According to DFT (PBE), PbPt2S2Te (P-4m2) (+1.6% biaxial strain in the (100) plane, other dimensions held) (remark: doubtful) has a density of states within about 0.4 eV of the Fermi level of 0.298 states/eV per atom.
At the optB88-vdW level, Mg14ZnSb (P-6m2, hexagonal) shows a density of states within about 0.4 eV of the Fermi level of 0.396 states/eV per atom.
According to vdW-DF, Nb8Ni2SnSi (P422, tetragonal) (+2.25% biaxial strain parallel to (110)) has a density of states within about 0.4 eV of the Fermi level of 0.953 states/eV per atom.
According to DFT (PBEsol), TaNSe (P2_1/c, monoclinic) (uniaxially strained by -0.8% along [010]) has a density of states within about 0.4 eV of the Fermi level of 0.147 states/eV per atom, an energy relative to the unstrained cell of 0.552 meV/atom and a uniaxial stress, positive in tension of -1.590 GPa.